DFT results

r²SCAN run on TaAlGe (I4mm, no. 107) finished: crystal density = 9.613 g/cm3, average distance from each atom to its closest neighbor = 2.749 angstrom, a-axis lattice constant = 3.310 angstrom, unit-cell edge length c = 8.847 angstrom, ⟨dNN⟩ (Ta site, 14-fold coordination) = 2.950 angstrom
r²SCAN run on Li3NpS4 (Pmmm) (remark: doubtful: it includes the strain energy of another functional's geometry) finished: energy relative to the Fmmm ordering = 99.88 meV/atom
GFN1-xTB (tight binding) run on SnGe4Si7 (P3m1) finished: volume = 23.4 Å³/atom
PET-OMAD-S (machine-learned potential) run on ordered InAs0.5P0.5 (Imm2, no. 44) finished: Voigt–Reuss–Hill shear modulus = 31.01 GPa, modulus of elasticity (Hill average) = 80.92 GPa, ω_max(Γ) of the simulation cell = 244.0 cm-1, energy relative to the P4/nmm ordering = 2.227 meV/atom, νH = 0.305, polycrystalline P-wave velocity = 4.127 km s⁻¹